Computed values

1. adsorbed Ta 3-mer on O-modified Ru(0001) (2×2 adlayer, θ = 1/4, hcp threefold sites), lowest form found, including any reaction with the surface: DFT (PBEsol) (remark: the same calculation in r2SCAN+rVV10 missed its lab check; it reacts with the surface, and a lower structure may well be missing) binding energy per atom relative to isolated adatoms (positive = bound) 1.32 eV, formation energy per atom relative to the bulk metal -1.50 eV, binding energy per atom relative to free atoms (positive = bound) 10.43 eV
2. Au_4 cluster on 1L-WS2, lowest form found, unreacted with the surface: HSE06+D3(BJ)//r2SCAN+rVV10 (remark: the same calculation in r2SCAN+rVV10 missed its lab check) binding energy per atom relative to isolated adatoms (positive = bound) 1.23 eV, binding energy per atom relative to free atoms (positive = bound) 2.12 eV, dissociation energy into adsorbed 2-atom and 2-atom clusters 1.09 eV